Simulation summary

niobium molybdenum boride (NbMoB2) [Amm2], tantalum substituting for niobium, 1-in-7 replacement
functional: rSCAN
remark: doubtful: it includes the strain energy of another functional's geometry
ΔE_sub: -0.13 eV

Sr2Zn4GaSn3 [P-4m2], In substituting for Sn (4-fold site), 1 in 12
functional: MACE-MPA-0 (machine-learned potential)
ΔE_sub: 0.11 eV